Computed values

crystal & space group & functional & remark & ε$_s$ \\
\hline
Zn$_3$Se$_2$Te & I$\bar{4}$m2, tetragonal & GGA-PBEsol & doubtful & 11.1 \\
MgGeAs2 & Pna21 & r2SCAN meta-GGA & doubtful & 11.7 \\
Mg$_2$ZnSTe$_2$ & Imm2, orthorhombic & r2SCAN meta-GGA & - & 8.5 \\
RaCaBr$_4$ & C2/m, monoclinic & GGA-PBEsol & - & 15.5 \\